First-principles data

compound	symmetry	system	theory	remark	result
RbKLiP	P63mc	-	r2SCAN	doubtful: it relaxed to a cell whose proportions differ from the given one's by over 8%	directionally averaged hole effective mass (harmonic mean) 1.083 mₑ
orthorhombic Mo2VReTe8	Imm2	under biaxial strain of -2% in the (010) plane	rev-vdW-DF2	-	directionally averaged hole effective mass (harmonic mean) 1.587 mₑ; E_strained − E_unstrained 9.766 meV/atom; average in-plane stress (σ_xx + σ_yy)/2 (tensile > 0) -3.184 GPa
tetragonal Sr2Sc2O5	P4/mmm	at the lattice parameters of Sr2Lu2O5	MS2	doubtful	directionally averaged hole effective mass (harmonic mean) 1.247 mₑ
MgCdMn2Te4	R3m	-	r2SCAN	not the ground state	directionally averaged hole effective mass (harmonic mean) 0.322 mₑ; Voigt–Reuss–Hill shear modulus 13.21 GPa; Young's modulus (Voigt–Reuss–Hill average) 35.75 GPa; second-order elastic constant C11 62.25 GPa; second-order elastic constant C12 32.28 GPa; second-order elastic constant C13 27.89 GPa
tetragonal GaAl4As5	I-4m2	-1% uniaxial strain parallel to [110]	r²SCAN+rVV10	-	directionally averaged hole effective mass (harmonic mean) 0.269 mₑ
orthorhombic BeZnSeTe	Ima2	-	r2SCAN	-	directionally averaged hole effective mass (harmonic mean) 0.304 mₑ; total energy with respect to the Pmm2-ordered phase 2.601 meV/atom
IrAuS4	P2/m	+2.25% biaxial strain in the (001) plane	PBEsol	-	directionally averaged hole effective mass (harmonic mean) 0.687 mₑ; E_strained − E_unstrained 11.20 meV/atom; average in-plane stress (σ_xx + σ_yy)/2 (tensile > 0) 4.207 GPa
rhombohedral In2Al3P5	R3m	under biaxial strain of +1% in the (0001) plane	LDA	-	directionally averaged hole effective mass (harmonic mean) 0.274 mₑ
Sr3HfTiMnO9	P3m1	-	mBJ	-	directionally averaged hole effective mass (harmonic mean) 1.379 mₑ; maximum local spin moment 2.528 μ_B
X2-Y2SiO5	C2/c	+1% biaxial strain in the (001) plane	PBEsol	doubtful	directionally averaged hole effective mass (harmonic mean) 1.966 mₑ
tetragonal K2MnCl4Br2	I4/mmm	-	PBEsol	doubtful	directionally averaged hole effective mass (harmonic mean) 1.171 mₑ
rhombohedral HfTiSnS6	R-3	ordered R-3 structure with 100% unlike-atom pairs	TM	-	directionally averaged hole effective mass (harmonic mean) 0.839 mₑ
rhombohedral InB6As7	R3	-	PBEsol	-	directionally averaged hole effective mass (harmonic mean) 0.240 mₑ; Voigt–Reuss–Hill shear modulus 95.52 GPa; Young's modulus (Voigt–Reuss–Hill average) 226.3 GPa; second-order elastic constant C11 254.4 GPa; second-order elastic constant C12 53.38 GPa
CaTiCl5	C2/c	-	r2SCAN	doubtful	directionally averaged hole effective mass (harmonic mean) 4.585 mₑ
Al4CO4	Cmc21	+1.5% uniaxial strain along [001]	r²SCAN+D4	doubtful	directionally averaged hole effective mass (harmonic mean) 5.284 mₑ
LiNbO3-type ZnGeO3	R3c	at 1.5 GPa	PBEsol	-	directionally averaged hole effective mass (harmonic mean) 2.453 mₑ
tetragonal K5CuO2Te	P4/mmm	-	r2SCAN	doubtful	directionally averaged hole effective mass (harmonic mean) 3.083 mₑ
fluorite CaF2	-	-0.5% uniaxial strain parallel to [111]	r2SCAN	-	directionally averaged hole effective mass (harmonic mean) 1.985 mₑ; E_strained − E_unstrained 0.099 meV/atom; applied uniaxial stress (σ > 0 for tension) -0.473 GPa
orthorhombic AgC2N3	Pnma	-	mTASK	-	directionally averaged hole effective mass (harmonic mean) 3.656 mₑ
monoclinic C2Cl3N	P21/c	under 1.5 GPa	r²SCAN+D3(BJ)+SOC	-	directionally averaged hole effective mass (harmonic mean) 2.782 mₑ
orthorhombic Hf2SiGeO8	Pmma	-	PBEsol	-	directionally averaged hole effective mass (harmonic mean) 1.764 mₑ
tetragonal Tl2CdGeO4	I-4	-	PBEsol	-	directionally averaged hole effective mass (harmonic mean) 1.227 mₑ
gamma-TeO2	-	under +4.5% shear between [010] and [100]	optB88-vdW	-	directionally averaged hole effective mass (harmonic mean) 3.919 mₑ
hexagonal RbAlPH	P63mc	-	HLE17	-	directionally averaged hole effective mass (harmonic mean) 0.543 mₑ
hexagonal SrHOBr	P63mc	-	TASK	-	directionally averaged hole effective mass (harmonic mean) 1.661 mₑ
orthorhombic Rb2Pt3S4	Fmmm	-	r2SCAN	-	directionally averaged hole effective mass (harmonic mean) 0.991 mₑ
LiLaTe2	R-3m	-	PBEsol	-	directionally averaged hole effective mass (harmonic mean) 0.595 mₑ; Voigt–Reuss–Hill shear modulus 16.82 GPa; Young's modulus (Voigt–Reuss–Hill average) 43.18 GPa; second-order elastic constant C11 61.98 GPa; second-order elastic constant C12 21.55 GPa
monoclinic Ba2LaTaO6	C2/m	-1% uniaxial strain parallel to [100]	r2SCAN	doubtful	directionally averaged hole effective mass (harmonic mean) 1.575 mₑ
C7BrF4N	Pna21	at 3 GPa	LDA	-	directionally averaged hole effective mass (harmonic mean) 2.625 mₑ
rhombohedral Sr2BiSbO6	R-3	under 4 GPa	r2SCAN	-	directionally averaged hole effective mass (harmonic mean) 1.034 mₑ
monoclinic Sn2Ta2O7	C2/m	under biaxial strain of +1% in the (001) plane	PBEsol	-	directionally averaged hole effective mass (harmonic mean) 0.866 mₑ; E_strained − E_unstrained 1.267 meV/atom; average in-plane stress (σ_xx + σ_yy)/2 (tensile > 0) 1.669 GPa
trigonal Ba3MgFe2O9	P-3m1	-	r2SCAN	doubtful	directionally averaged hole effective mass (harmonic mean) 1.404 mₑ